Computed values

Compound & Case & Functional & Remark & Result \\
\hline
the aqueous cleavage of the Ta-O bond of TaO(OH)2-OTaO(OH)2 (a cluster model of Ta2O5) by HF & 3 further explicit waters, etchant at 1 mol/L, a path on which the metal first binds the new group & LC-ωPBE-D3(BJ)/SMD//B3LYP-D4 & this method missed its lab check; the change with temperature is unreliable; the metal has fewer neighbors than in many solids, so may react far more easily than its film; the metal may hold too few waters; ωB97M-V's barriers on metals are below measured ones; forms with a further bridge, which can be much lower, were left out & log10 of the per-bond transition state theory rate in s⁻¹ at 80 °C in 1 M etchant -1.8 \\
aqueous cleavage of the Zn-O bond of Zn(OH)(H2O)2-OIn(OH)2(H2O) (a cluster model of an oxide of In, Ga, Zn or Sn, such as IGZO or ITO) by H2O2 (keeping its O-O bond) & 3 further explicit waters, etchant at 1 mol/L, a path on which the metal first binds the new group & r2SCAN-D4/SMD//B3LYP-D4 & this method missed its lab check; the change with temperature is unreliable; the metal has fewer neighbors than in many solids, so may react far more easily than its film; the metal may hold too few waters; ωB97M-V's barriers on metals are below measured ones; forms with a further bridge, which can be much lower, were left out & log10 of the per-bond transition state theory rate in s⁻¹ at 80 °C in 1 M etchant 8.4 \\
Si(GeH3)(SiH3)(OH)-SiH3/F⁻ etch reaction (SiGe cluster model, Si-Si bond breaking, aqueous) & 3 further explicit waters, etchant at 1 mol/L, associative path & LC-ωPBE-D3(BJ)/SMD//B3LYP-D4 & this method missed its lab check; the change with temperature is unreliable & log10 of the per-bond transition state theory rate in s⁻¹ at 80 °C in 1 M etchant -2.1 \\
the aqueous cleavage of the Si-Si bond of SiH(OSiH3)(SiH3)-SiH3 (a cluster model of silicon's native oxide) by OH⁻ & 3 further explicit waters, etchant at 1 mol/L, associative path & ωB97M-V/C-PCM//B3LYP-D4 & this method missed its lab check; the change with temperature is unreliable; rough, as its top isn't a saddle & log10 of the per-bond transition state theory rate in s⁻¹ at 80 °C in 1 M etchant 5.6 \\
Ge–F bond cleavage in [GeF4-F]⁻ by OH⁻ in aqueous solution & 3 further explicit waters, etchant at 1 mol/L, associative path & r2SCAN-D4/SMD//B3LYP-D4 & this method missed its lab check; the change with temperature is unreliable; continuum solvation is poor at so high a charge & log10 of the per-bond transition state theory rate in s⁻¹ at 80 °C in 1 M etchant 4.1 \\
H3O⁺-assisted Si–C bond cleavage by HF in the low-k organosilicate cluster model Si(OH)3-CH3 in aqueous solution & 3 further explicit waters, etchant at 1 mol/L, its parts already together, associative path & ωB97M-V/C-PCM//B3LYP-D4 & this method missed its lab check; the change with temperature is unreliable & decadic logarithm of the Eyring–Polanyi rate per bond in s⁻¹ at 80 °C with the pre-formed etchant complex at 1 mol dm⁻³ -12.7 \\
the aqueous cleavage of the Si-O bond of Si(OSiH3)3-OH (a cluster model of SiO2) by H2PO4⁻ & 3 further explicit waters, etchant at 1 mol/L, associative path & PBE0-D3(BJ)/SMD//B3LYP-D4 & this method missed its lab check; the change with temperature is unreliable & log10 of the per-bond transition state theory rate in s⁻¹ at 80 °C in 1 M etchant 3.5; log10 of the per-bond transition state theory rate in s⁻¹ at 160 °C in 1 M etchant 3.3 \\
aqueous cleavage of the Si-O bond of Si(CH3)3-OSi(CH3)2(OSi(CH3)3) by OH⁻ & 3 further explicit waters, etchant at 1 mol/L, associative path & PBE0-D3(BJ)/SMD//B3LYP-D4 & this method missed its lab check; the change with temperature is unreliable & log10 of the per-bond transition state theory rate in s⁻¹ at 80 °C in 1 M etchant -3.0 \\
Si–Si bond breaking by HCl attack on SiH(SiH3)2-SiH3 in water (cluster model for Si) & 3 further explicit waters, etchant at 1 mol/L, its parts already together, direct path with no adduct & r2SCAN-D4/SMD//B3LYP-D4 & this method missed its lab check; the change with temperature is unreliable & decadic logarithm of the Eyring–Polanyi rate per bond in s⁻¹ at 80 °C with the pre-formed etchant complex at 1 mol dm⁻³ -9.7 \\
aqueous Ti(OH)3-OTi(OH)3 + NH3 reaction (Ti–O cleavage, TiO2 cluster model) & 3 further explicit waters, etchant at 1 mol/L, a path on which the metal first binds the new group & PBE0-D3(BJ)/SMD//B3LYP-D4 & this method missed its lab check; the change with temperature is unreliable; the metal has fewer neighbors than in many solids, so may react far more easily than its film; the metal may hold too few waters; ωB97M-V's barriers on metals are below measured ones; forms with a further bridge, which can be much lower, were left out & log10 of the per-bond transition state theory rate in s⁻¹ at 80 °C in 1 M etchant 2.7 \\
oxidation of the SiGe model compound Si(GeH3)2(SiH3)–H at the Si–H bond with HO2⁻ in aqueous solution & 3 further explicit waters, etchant at 1 mol/L, multistep oxidation & PBE0-D3(BJ)/SMD//B3LYP-D4 & this method missed its lab check; the change with temperature is unreliable & log10 of the per-bond transition state theory rate in s⁻¹ at 80 °C in 1 M etchant -0.5 \\
aqueous cleavage of the Si-F bond of Si(OSiH3)(OH)2-F (a cluster model of fluorinated SiO2) by water & 3 further explicit waters, in pure water, associative path & r2SCAN-D4/SMD//B3LYP-D4 & this method missed its lab check; the change with temperature is unreliable & log10 k (Eyring, per bond, k in s⁻¹, 80 °C, pure water) 2.2; log10 k (Eyring, per bond, k in s⁻¹, 160 °C, pure water) 2.4 \\
wet-etch step in which liquid water breaks the Si-C bond of SiF3-CH2SiH3 (cluster model for SiC or SiCO) & 3 further explicit waters, in pure water, associative path & DLPNO-CCSD(T)/CBS//B3LYP-D4 plus ωB97M-V/SMD solvation & this method missed its lab check; the change with temperature is unreliable & log10 k (Eyring, per bond, k in s⁻¹, 80 °C, pure water) -12.9; log10 k (Eyring, per bond, k in s⁻¹, 160 °C, pure water) -9.7 \\
aqueous cleavage of the Si-O bond of Si-OH at a corner of the cage Si4O6, whose other corners bear H (a cluster model of SiO2) by HF with H3O⁺ & 3 further explicit waters, etchant at 1 mol/L, its parts already together, associative path & LC-ωPBE-D3(BJ)/SMD//B3LYP-D4 & this method missed its lab check; the change with temperature is unreliable & decadic logarithm of the Eyring–Polanyi rate per bond in s⁻¹ at 80 °C with the pre-formed etchant complex at 1 mol dm⁻³ 3.5 \\
aqueous etch step in which HF and H3O⁺ together break the Si-O bond of the Ti-silicate cluster Si(OH)3-OTi(OH)3 & 3 further explicit waters, etchant at 1 mol/L, its parts already together, associative path & LC-ωPBE-D3(BJ)/SMD//B3LYP-D4 & this method missed its lab check; the change with temperature is unreliable; the metal has fewer neighbors than in many solids, so may react far more easily than its film; the metal may hold too few waters; forms with a further bridge, which can be much lower, were left out & decadic logarithm of the Eyring–Polanyi rate per bond in s⁻¹ at 80 °C with the pre-formed etchant complex at 1 mol dm⁻³ 4.3 \\
Si–O bond cleavage in Si(OH)3-OSiF3 (a cluster model of SiO2) by HF together with H3O⁺ in aqueous solution & 3 further explicit waters, etchant at 1 mol/L, its parts already together, associative path & r2SCAN-D4/SMD//B3LYP-D4 & this method missed its lab check; the change with temperature is unreliable & decadic logarithm of the Eyring–Polanyi rate per bond in s⁻¹ at 80 °C with the pre-formed etchant complex at 1 mol dm⁻³ 4.6 \\
the aqueous cleavage of the Sc-O bond of Sc(OH)F(H2O)-OSc(OH)2(H2O) (a cluster model of Sc2O3) by HF & 3 further explicit waters, etchant at 1 mol/L, a path on which the metal first binds the new group & ωB97M-V/C-PCM//B3LYP-D4 & this method missed its lab check; the change with temperature is unreliable; the metal has fewer neighbors than in many solids, so may react far more easily than its film; the metal may hold too few waters; ωB97M-V's barriers on metals are below measured ones; forms with a further bridge, which can be much lower, were left out & log10 of the per-bond transition state theory rate in s⁻¹ at 80 °C in 1 M etchant 6.8 \\
the aqueous cleavage of the Si-C bond of Si(OH)3-C(SiH3)3 (a cluster model of SiC or SiCO) by F⁻ & 3 further explicit waters, etchant at 1 mol/L, associative path & LC-ωPBE-D3(BJ)/SMD//B3LYP-D4 & this method missed its lab check; the change with temperature is unreliable & log10 of the per-bond transition state theory rate in s⁻¹ at 80 °C in 1 M etchant -3.2 \\
rupture of the Si–N linkage of SiF3–NHSiH3 (a molecular model of silicon nitride) on reaction with the F⁻ ion in water & 1 further explicit water, etchant at 1 mol/L, associative path & ωB97M-V/C-PCM//B3LYP-D4 & this method missed its lab check; the change with temperature is unreliable; another path, with a much lower barrier, may be taken instead; with so few waters the separated reactants lie too high, so the etchant seems too reactive; ωB97M-V's Si-N barriers are far below those from measured etch rates & log10 of the per-bond transition state theory rate in s⁻¹ at 80 °C in 1 M etchant 2.5 \\
Si–O bond cleavage in Si(OH)2F-OSi(OH)3 (a cluster model of SiO2) by HF together with H3O⁺ in aqueous solution & 3 further explicit waters, etchant at 1 mol/L, its parts already together, associative path & LC-ωPBE-D3(BJ)/SMD//B3LYP-D4 & this method missed its lab check; the change with temperature is unreliable & decadic logarithm of the Eyring–Polanyi rate per bond in s⁻¹ at 80 °C with the pre-formed etchant complex at 1 mol dm⁻³ 4.6 \\
aqueous reaction in which ethaneperoxoic acid oxidizes GeH3-H at its Ge–H bond & 3 further explicit waters, etchant at 1 mol/L, one-step oxidation & PBE0-D3(BJ)/SMD//B3LYP-D4 & this method missed its lab check; the change with temperature is unreliable; B3LYP-D4 and ωB97M-V disagree, so the saddle may be misplaced; ωB97M-V's barriers for Ge and SiGe are far above those from measured etch rates & log10 of the per-bond transition state theory rate in s⁻¹ at 80 °C in 1 M etchant -3.7 \\
the aqueous cleavage of the Si-Si bond of SiH2(OH)-SiH2PH2 (a cluster model of phosphorus-doped silicon) by HF & 3 further explicit waters, etchant at 1 mol/L, associative path & LC-ωPBE-D3(BJ)/SMD//B3LYP-D4 & this method missed its lab check; the change with temperature is unreliable & log10 of the per-bond transition state theory rate in s⁻¹ at 80 °C in 1 M etchant -3.6 \\
aqueous cleavage of the B-O bond of B(OH)2-OSi(OH)3 (a cluster model of borosilicate glass) by water (helped by NH4⁺) & 3 further explicit waters, etchant at 1 mol/L, associative path & r2SCAN-D4/SMD//B3LYP-D4 & this method missed its lab check; the change with temperature is unreliable & log10 of the per-bond transition state theory rate in s⁻¹ at 80 °C in 1 M etchant 3.3 \\
aqueous cleavage of the Si-O bond of Si(OH)2-O in the ring Si(OH)2O(Si(OH)2O)3 (a cluster model of SiO2) by water & 3 further explicit waters, in pure water, associative path & LC-ωPBE-D3(BJ)/SMD//B3LYP-D4 & this method missed its lab check; the change with temperature is unreliable & log10 k (Eyring, per bond, k in s⁻¹, 80 °C, pure water) 0.7; log10 k (Eyring, per bond, k in s⁻¹, 160 °C, pure water) 1.1 \\
aqueous-phase reaction of two molecules of HF with the Si model cluster Si(SiH3)2(OH)-SiH3 that breaks the Si–Si bond & 3 further explicit waters, etchant at 1 mol/L, its parts already together, associative path & LC-ωPBE-D3(BJ)/SMD//B3LYP-D4 & this method missed its lab check; the change with temperature is unreliable & decadic logarithm of the Eyring–Polanyi rate per bond in s⁻¹ at 80 °C with the pre-formed etchant complex at 1 mol dm⁻³ -6.7 \\
the aqueous cleavage of the Si-C bond of SiF-CH2 at a corner of the cage Si4(CH2)6, whose other corners bear H (a cluster model of SiC) by acid hydrolysis with H3O⁺ & 3 further explicit waters, etchant at 1 mol/L, direct path with no adduct & LC-ωPBE-D3(BJ)/SMD//B3LYP-D4 & this method missed its lab check; the change with temperature is unreliable; probably too high, as the hydronium must stay beside the bond & log10 of the per-bond transition state theory rate in s⁻¹ at 80 °C in 1 M etchant -16.3; log10 of the per-bond transition state theory rate in s⁻¹ at 160 °C in 1 M etchant -12.2 \\
aqueous oxidation of the Si-H bond of Si(OSiH3)3-H (a cluster model of silicon's native oxide) by peracetic acid & 3 further explicit waters, etchant at 1 mol/L, multistep oxidation & LC-ωPBE-D3(BJ)/SMD//B3LYP-D4 & this method missed its lab check; the change with temperature is unreliable & log10 of the per-bond transition state theory rate in s⁻¹ at 80 °C in 1 M etchant -7.7 \\
the aqueous cleavage of the Si-O bond of Si(OH)3-OAs(OH)2 (a cluster model of arsenic-doped oxide) by OH⁻ & 3 further explicit waters, etchant at 1 mol/L, associative path & ωB97M-V/C-PCM//B3LYP-D4 & this method missed its lab check; the change with temperature is unreliable & log10 of the per-bond transition state theory rate in s⁻¹ at 80 °C in 1 M etchant 6.4 \\
acidic Si–O hydrolysis (cluster: Si(OH)2F-OSiH3, model for: SiO2, etchant: aq. H3O⁺) & 6 further explicit waters, etchant at 1 mol/L, associative path & PBE0-D3(BJ)/SMD//B3LYP-D4 & this method missed its lab check; the change with temperature is unreliable; probably too high, as the hydronium must stay beside the bond & log10 of the per-bond transition state theory rate in s⁻¹ at 80 °C in 1 M etchant 1.3; log10 of the per-bond transition state theory rate in s⁻¹ at 160 °C in 1 M etchant 1.4 \\
rupture of the Si–N linkage of Si(OH)3–NHSi(OH)3 (a molecular model of silicon nitride) on reaction with the F⁻ ion in water & 3 further explicit waters, etchant at 1 mol/L, associative path & LC-ωPBE-D3(BJ)/SMD//B3LYP-D4 & this method missed its lab check; the change with temperature is unreliable; ωB97M-V's Si-N barriers are far below those from measured etch rates & log10 of the per-bond transition state theory rate in s⁻¹ at 80 °C in 1 M etchant 2.5 \\
aqueous cleavage of the Si-N bond of Si(NH2)3-NH2 (a cluster model of silicon nitride) by water (helped by acetic acid) & 3 further explicit waters, etchant at 1 mol/L, associative path & r2SCAN-D4/SMD//B3LYP-D4 & this method missed its lab check; the change with temperature is unreliable; ωB97M-V's Si-N barriers are far below those from measured etch rates & log10 of the per-bond transition state theory rate in s⁻¹ at 80 °C in 1 M etchant 7.5 \\
acidic Ti–O hydrolysis (cluster: Ti(OH)2F-OTi(OH)3, model for: TiO2, etchant: aq. H3O⁺) & 3 further explicit waters, etchant at 1 mol/L, hydrolysis & PBE0-D3(BJ)/SMD//B3LYP-D4 & this method missed its lab check; the change with temperature is unreliable; the metal has fewer neighbors than in many solids, so may react far more easily than its film; the metal may hold too few waters; ωB97M-V's barriers on metals are below measured ones; forms with a further bridge, which can be much lower, were left out & log10 of the per-bond transition state theory rate in s⁻¹ at 80 °C in 1 M etchant 5.8; log10 of the per-bond transition state theory rate in s⁻¹ at 160 °C in 1 M etchant 5.1 \\